DFT results

PBEsol predicts that HfTiGeSiO8 (space group Pm) has a ρ of 6.302 g/cm^3, a mean nearest-neighbor separation of 1.881 angstrom, a unit cell dimension a of 4.489 angstrom, a length of lattice vector b of 2.942 angstrom, a length of lattice vector c of 9.080 angstrom and a β (conventional cell) of 90.42 °.
PBEsol gives monoclinic ordered GaAlSe$_{1.5}$S$_{1.5}$ (space group #8) a ρ of 4.295 g/cm^3, a mean nearest-neighbor separation of 2.375 angstrom, a unit cell dimension a of 15.58 angstrom, a length of lattice vector b of 3.713 angstrom, a length of lattice vector c of 7.201 angstrom and a β (conventional cell) of 102.3 °.
PBEsol gives trigonal Cd1 Cl6 Pb1 Sn1 (space group #149) a ρ of 4.304 g/cm^3, a mean nearest-neighbor separation of 2.685 angstrom, a unit cell dimension a of 6.970 angstrom, a length of lattice vector c of 5.970 angstrom, an average distance from Sn to its 6 nearest neighbors of 2.823 angstrom and an average distance from Pb to its 6 nearest neighbors of 2.872 angstrom.
r2SCAN predicts that monoclinic Al1 Ge1 Si2 Ti2 (space group #5) has a ρ of 4.627 g/cm^3, a mean nearest-neighbor separation of 2.580 angstrom, an average distance from Ge to its 10 nearest neighbors of 2.736 angstrom and an average distance from Al to its 10 nearest neighbors of 2.733 angstrom.
PBEsol predicts that cubic Ag3 Au1 Mg4 (space group #229) has a ρ of 7.317 g/cm^3, a mean nearest-neighbor separation of 2.834 angstrom, a unit cell dimension a of 6.545 angstrom, an average distance from Au to its 8 nearest neighbors of 2.834 angstrom and an average distance from Ag to its 8 nearest neighbors of 2.834 angstrom.
PBE predicts that monoclinic ordered Ta$_{0.5}$Nb$_{0.5}$N (space group #7) has a ρ of 11.46 g/cm^3, a mean nearest-neighbor separation of 2.220 angstrom, a unit cell dimension a of 4.120 angstrom, a length of lattice vector b of 4.120 angstrom, a length of lattice vector c of 5.552 angstrom and a β (conventional cell) of 111.8 °.
LDA gives GeLu2TiO6 (space group R3) a ρ of 7.653 g/cm^3, a mean nearest-neighbor separation of 1.979 angstrom, a unit cell dimension a of 5.332 angstrom, a length of lattice vector c of 14.97 angstrom and an average distance from Lu to its 6 nearest neighbors of 2.195 angstrom.
PBEsol gives cubic ordered SnAs$_{0.75}$P$_{0.25}$ (space group #221) a ρ of 6.665 g/cm^3, a mean nearest-neighbor separation of 2.834 angstrom, a unit cell dimension a of 5.667 angstrom, an average distance from P to its 6 nearest neighbors of 2.834 angstrom and an average distance from As to its 6 nearest neighbors of 2.834 angstrom.
PBE gives orthorhombic Hf1 Nb3 O8 (space group #21) a ρ of 5.974 g/cm^3, a mean nearest-neighbor separation of 2.042 angstrom, a unit cell dimension a of 5.690 angstrom, a length of lattice vector b of 10.08 angstrom, a length of lattice vector c of 5.670 angstrom and an average distance from Nb to its 6 nearest neighbors of 2.055 angstrom.
PBE predicts that LuScS2 (space group P4/mmm) has a ρ of 6.293 g/cm^3, a mean nearest-neighbor separation of 2.655 angstrom, an average distance from Sc to its 6 nearest neighbors of 2.656 angstrom and an average distance from Lu to its 6 nearest neighbors of 2.656 angstrom.
PBEsol gives Ta3MoW2N6 (space group P3) a ρ of 13.69 g/cm^3, a mean nearest-neighbor separation of 2.055 angstrom, a unit cell dimension a of 5.151 angstrom, a length of lattice vector c of 5.756 angstrom, an average distance from Mo to its 3 nearest neighbors of 2.019 angstrom and an average distance from W to its 3 nearest neighbors of 2.065 angstrom.
PBEsol gives hexagonal Al1 Co1 Ga1 Zr6 (space group #174) a ρ of 6.710 g/cm^3, a mean nearest-neighbor separation of 2.735 angstrom, a unit cell dimension a of 7.807 angstrom, a length of lattice vector c of 3.296 angstrom, an average distance from Al to its 11 nearest neighbors of 3.001 angstrom and an average distance from Ga to its 11 nearest neighbors of 2.980 angstrom.
LDA predicts that tetragonal Br1 Cl5 Cs2 Ti1 (space group #107) has a ρ of 3.861 g/cm^3, a mean nearest-neighbor separation of 2.601 angstrom, a unit cell dimension a of 7.080 angstrom, a length of lattice vector c of 9.795 angstrom and a nearest-neighbor distance averaged over Cl atoms of 2.320 angstrom.
PBEsol predicts that trigonal Ge6 Si1 Sn5 (space group #157) has a ρ of 5.392 g/cm^3, a mean nearest-neighbor separation of 2.539 angstrom, a unit cell dimension a of 7.339 angstrom, a length of lattice vector c of 6.980 angstrom, an average distance from Si to its 4 nearest neighbors of 2.418 angstrom and an average distance from Sn to its 4 nearest neighbors of 2.643 angstrom.
PBE predicts that In3Al2AsP4 (space group Cm) has a ρ of 4.034 g/cm^3, a mean nearest-neighbor separation of 2.462 angstrom, a unit cell dimension a of 21.36 angstrom, a length of lattice vector b of 4.113 angstrom, a length of lattice vector c of 5.813 angstrom and a β (conventional cell) of 105.7 °.
PBEsol gives triclinic ordered Li$_3$SbSe$_{0.5}$S$_{2.5}$ (space group #1) a ρ of 3.117 g/cm^3, a mean nearest-neighbor separation of 2.471 angstrom, a unit cell dimension a of 7.075 angstrom, a length of lattice vector b of 7.091 angstrom, a length of lattice vector c of 7.586 angstrom and an average distance from S to its 5 nearest neighbors of 2.488 angstrom.
PBE gives tetragonal Cu1 Fe5 N2 Pd2 (space group #139) a ρ of 8.384 g/cm^3, a mean nearest-neighbor separation of 2.089 angstrom, a unit cell dimension a of 5.441 angstrom, a length of lattice vector c of 7.809 angstrom, an average distance from Cu to its 2 nearest neighbors of 1.981 angstrom and an average distance from Fe to its 2 nearest neighbors of 1.924 angstrom.
PBEsol predicts that triclinic Al3 B1 Ga2 In6 Sb12 (space group #1) has a ρ of 5.376 g/cm^3, a mean nearest-neighbor separation of 2.621 angstrom, a unit cell dimension a of 8.845 angstrom, a length of lattice vector b of 9.897 angstrom, a length of lattice vector c of 9.907 angstrom and an average distance from Ga to its 4 nearest neighbors of 2.699 angstrom.
PBE gives monoclinic Hf2 O8 Sn1 Ti1 (space group #3) a ρ of 6.596 g/cm^3, a mean nearest-neighbor separation of 2.019 angstrom, a unit cell dimension a of 5.584 angstrom, a length of lattice vector b of 5.589 angstrom, a length of lattice vector c of 5.946 angstrom and a β (conventional cell) of 117.9 °.
rVV10 gives monoclinic ordered GeS$_{0.25}$Te$_{0.75}$ (space group #6) a ρ of 5.239 g/cm^3, a mean nearest-neighbor separation of 2.740 angstrom, a unit cell dimension a of 4.424 angstrom, a length of lattice vector b of 4.181 angstrom, a length of lattice vector c of 12.13 angstrom and a β (conventional cell) of 94.76 °.
PBEsol predicts that orthorhombic Ge1 Hf1 O8 Sn1 W1 (space group #44) has a ρ of 8.003 g/cm^3, a mean nearest-neighbor separation of 1.977 angstrom, a unit cell dimension a of 6.624 angstrom, a length of lattice vector b of 6.687 angstrom, a length of lattice vector c of 6.387 angstrom and an average distance from Sn to its 6 nearest neighbors of 2.089 angstrom.
r2SCAN predicts that Hf4Ti4C5 (space group C2/m) has a ρ of 8.970 g/cm^3, a mean nearest-neighbor separation of 2.173 angstrom, a unit cell dimension a of 10.99 angstrom, a length of lattice vector b of 6.305 angstrom, a length of lattice vector c of 6.242 angstrom and a β (conventional cell) of 124.3 °.
PBE gives monoclinic Ga1 In1 O3 (space group #8) a ρ of 6.162 g/cm^3, a mean nearest-neighbor separation of 1.977 angstrom, a unit cell dimension a of 12.53 angstrom, a length of lattice vector b of 3.226 angstrom, a length of lattice vector c of 6.445 angstrom and a β (conventional cell) of 105.8 °.
PBEsol gives rhombohedral ordered W$_{1.5}$Mo$_{0.5}$CrN$_3$ (space group #146) a ρ of 12.43 g/cm^3, a mean nearest-neighbor separation of 2.101 angstrom, a unit cell dimension a of 4.831 angstrom, a length of lattice vector c of 16.57 angstrom, an average distance from Mo to its 6 nearest neighbors of 2.138 angstrom and an average distance from Cr to its 6 nearest neighbors of 2.110 angstrom.
r2SCAN+D3(BJ) gives monoclinic Nb1 S3 Se4 Te1 W3 (space group #8) a ρ of 7.984 g/cm^3, a mean nearest-neighbor separation of 2.479 angstrom, a unit cell dimension a of 26.43 angstrom, a length of lattice vector b of 3.321 angstrom, a length of lattice vector c of 5.747 angstrom and a β (conventional cell) of 102.5 °.
PBEsol gives monoclinic Ag2 Co8 Cu1 Ir1 (space group #6) a ρ of 10.94 g/cm^3, a mean nearest-neighbor separation of 2.459 angstrom, a unit cell dimension a of 6.066 angstrom, a length of lattice vector b of 2.584 angstrom, a length of lattice vector c of 9.472 angstrom and a β (conventional cell) of 105.3 °.
PBEsol gives tetragonal Co8 Fe1 S4 Se4 (space group #139) a ρ of 6.665 g/cm^3, a mean nearest-neighbor separation of 2.204 angstrom, a unit cell dimension a of 6.900 angstrom, a length of lattice vector c of 10.17 angstrom, an average distance from S to its 4 nearest neighbors of 2.182 angstrom and an average distance from Se to its 4 nearest neighbors of 2.244 angstrom.
PBEsol predicts that cubic Al3 Mn1 Ni4 (space group #229) (remark: not the ground state) has a ρ of 6.588 g/cm^3, a mean nearest-neighbor separation of 2.475 angstrom, a unit cell dimension a of 5.717 angstrom, an average distance from Al to its 8 nearest neighbors of 2.475 angstrom and an average distance from Mn to its 8 nearest neighbors of 2.475 angstrom.
r2SCAN gives monoclinic ordered Na$_2$Se$_{2.5}$S$_{0.5}$ (space group #8) a ρ of 3.545 g/cm^3, a mean nearest-neighbor separation of 2.587 angstrom, a unit cell dimension a of 9.472 angstrom, a length of lattice vector b of 7.307 angstrom, a length of lattice vector c of 7.024 angstrom and a β (conventional cell) of 90.61 °.
r2SCAN gives monoclinic Al6 As1 P2 Sb3 (space group #8) a ρ of 3.666 g/cm^3, a mean nearest-neighbor separation of 2.462 angstrom, a unit cell dimension a of 17.96 angstrom, a length of lattice vector b of 4.140 angstrom, a length of lattice vector c of 8.312 angstrom and a β (conventional cell) of 103.3 °.
PBE gives orthorhombic ordered Cs$_{1.5}$Rb$_{1.5}$OBr (space group #69) a ρ of 3.721 g/cm^3, a mean nearest-neighbor separation of 3.081 angstrom, a unit cell dimension a of 11.16 angstrom, a length of lattice vector b of 11.48 angstrom, a length of lattice vector c of 11.79 angstrom and an average distance from Rb to its 2 nearest neighbors of 2.798 angstrom.
PBE+D3(BJ) predicts that trigonal Al5 Ga1 In6 S6 Se6 (space group #157) has a ρ of 4.297 g/cm^3, a mean nearest-neighbor separation of 2.489 angstrom, a unit cell dimension a of 6.564 angstrom, a length of lattice vector c of 16.15 angstrom, an average distance from Ga to its 4 nearest neighbors of 2.493 angstrom and an average distance from Al to its 4 nearest neighbors of 2.480 angstrom.